Simulation summary

[r2SCAN+rVV10 with HSE06 band edges] Ag(111)/single-layer ZrS2 contact (remark: this method failed a lab check: a barrier's change between two contacts, against spectra): electron barrier = 0.291 eV, hole barrier = 1.696 eV
[r2SCAN+rVV10] BaSiN2(010) (Cmce) covered by Sm(0001) (P63/mmc): shortest distance across = 2.58 Å, interface dipole = 3.46 eV
[r2SCAN+rVV10 with HSE06 band edges] monolayer BiI3 stacked on monolayer PtSTe: electron barrier from the lower sheet into the upper = -0.873 eV
[a dielectric-dependent hybrid + spin-orbit coupling] Bi0.5La0.5GaO3/Ca0.5Sr0.5TiO3 grown on Bi0.5La0.5GaO3(001) (remark: this method failed a lab check: barrier for electrons): electron barrier from the first layer into the second = -0.885 eV
[HSE06 with r2SCAN's spin-orbit shift] monolayer CdPSe3 stacked on monolayer WS2: calculated lower sheet's gap = 2.044 eV, calculated upper sheet's gap = 2.368 eV
[r2SCAN with hybrid band edges] Mg0.5Si0.5O1.09N0.27/GaN (remark: a learned potential made the glass): hole barrier = 0.343 eV
[r2SCAN+rVV10 with HSE06 band edges] Mo(110) on C(111) (diamond structure): electron barrier = 4.15 eV
[r2SCAN with HSE06 band edges] TaNi2/GaN(0001) Schottky contact (remark: this method failed its lab check): electron barrier = 0.89 eV, hole barrier = 2.27 eV
[r2SCAN] Gd3Si5 on Si(110), with segregated Sr: interface energy = 0.60 J/m²
[r2SCAN+rVV10] MoSe2(0001) (P63/mmc) covered by LaNi2(111) (Fd-3m): shortest distance across = 2.38 Å, interface dipole = -1.14 eV
[r2SCAN+rVV10] P42/mnm TiO2(101) on P42/mnm MoO2(100), which rearranged (remark: this method missed its lab check): static permittivity of the film's bulk crystal along the normal = 476, electronic permittivity of the film's bulk crystal along the normal = 7.46
[r2SCAN+rVV10 with HSE06 band edges] CuAl2(110) (I4/mcm)/Ag2SiS3(10-1) (P21/c) interface (remark: this method failed a lab check: a barrier's change between two metals on one substrate): electron barrier = 1.07 eV, hole barrier = 1.44 eV
[dielectric-dependent PBE0] Si2Ta2O9/SiGe3 (remark: a learned potential made the glass; this method failed its lab check): calculated insulator gap = 6.757 eV
[r2SCAN+rVV10] P4/nmm LaOF(001) on P4/mmm TiAl(110) (remark: this method missed its lab check): electronic permittivity of the film along the normal = 3.15
[r2SCAN] cubic AlP (aluminum phosphide) (F-43m) (remark: a coarse k-mesh leaves it low): electronic permittivity = 7.3; vs measured: electronic permittivity = 7.5 (300 K)
[r2SCAN+rVV10] P4/mmm TiAl(110) on Pm-3m LaAlO3(110) (remark: this method failed a lab check: work of separation): work of separation = 1.58 J/m²
[r2SCAN+rVV10 with HSE06 band edges] I4/mcm TiSb2(101) on Fm-3m TbN(100) (remark: this method failed a lab check: a barrier's change between two metals on one substrate; 4f levels left out): electron barrier = -0.40 eV, hole barrier = 1.13 eV
[r2SCAN with HSE06 band edges] Cu on diamond(110) (remark: this method failed its lab check): electron barrier = 4.06 eV, hole barrier = 1.24 eV; vs measured: Cu on C (diamond): Schottky barrier for holes = 1.5 eV (film, (100) face, 298 to 973 K, B-doped about 1e17 cm-3, I-V thermionic emission fit)
[r2SCAN+rVV10] CdSnP2(100) (I-42d) covered by YSi2(10-10) (P6/mmm) (remark: this method failed a lab check: work of separation): work of separation = 1.41 J/m²
[r2SCAN with HSE06 band edges] Ti2Ga3/BeTe(001) Schottky contact (remark: this method failed its lab check): electron barrier = 1.36 eV, hole barrier = 1.05 eV
[r2SCAN+rVV10] Si3N4(10-10) (P63/m) covered by Pd4S(110) (P-421c): shortest distance across = 2.15 Å, interface dipole = -0.69 eV
[r2SCAN+rVV10 with HSE06 band edges] CuInS2(110) (I-42d) grown on DyNiSb(110) (F-43m) (remark: 4f levels left out): valence offset (film less substrate) = -0.76 eV, conduction offset (film less substrate) = -0.01 eV
[r2SCAN with HSE06 band edges] Ni2Si/Si(001) Schottky contact, with interfacial Ag (remark: this method failed its lab check): electron barrier = 0.53 eV, hole barrier = 0.59 eV
[r2SCAN+rVV10 with HSE06 band edges] AlAs(110) (F-43m) grown on CaO(100) (Fm-3m): valence offset (film less substrate) = 2.36 eV, conduction offset (film less substrate) = -0.97 eV